{"compound": "2H-WS2 (P63/mmc) with Ge on 2.08% of the S sites (7.7×10²⁰ cm⁻³)", "system": "bulk layered crystal, periodic array of neutral dopants, at the undoped r2SCAN+rVV10 lattice, site symmetry 3m, no spin-orbit coupling", "method": "r2SCAN on r2SCAN+rVV10 geometries", "remark": "not checked against measurements; another form is close in energy, and other methods may prefer it; its carriers are neither clearly free nor bound", "Ge character at the bottom of the conduction band [%]": 1.1, "E_c(minority spin) − E_c(majority spin) [eV]": 0.029}